Computed values

PET-OMat-S (machine-learned potential) gives a neutral missing Mo atom (site 3 of 5) in orthorhombic WMo₁₁ (space group Immm, no. 71) (Mo-rich environment, 24 atoms per supercell) an energy of formation of 3.0 eV. PBEsol gives a neutral missing Mg atom (next to 6 Mg and 8 Rh) in orthorhombic Mg₂Rh₃Si (space group Cmmm, no. 65) (supercell size: 36 atoms, reference: pure elements) an energy of formation of 3.4 eV. r2SCAN predicts that a neutral missing O atom (next to 2 Ti) in trigonal Sr₃NbTi₂O₉ (space group P-3m1, no. 164) (supercell size: 30 atoms, reference: pure elements) has an energy of formation of 6.6 eV. PBEsol predicts that a neutral missing Al atom (site 1 of 2) in monoclinic Ag₂Al (space group Cm, no. 8) (Al-rich environment, 36 atoms per supercell) has an energy of formation of 1.1 eV.